DFT results

| formula | case | theory | remark | relative contribution of the soft mode to the lattice dielectric constant along c |
|---|---|---|---|---|
| 8-formula-unit perovskite CaTiO₃ cell containing 1 Sc and 1 Ta in place of Ti atoms | lowest arrangement found, stress-free, space group P1, pseudocubic axes a ≤ b ≤ c | LDA | the same calculation in r2SCAN+rVV10 missed its lab check; functionals disagree on how polar it is; the cell is polar, so this may be a frozen ferroelectric's response | 0.13 |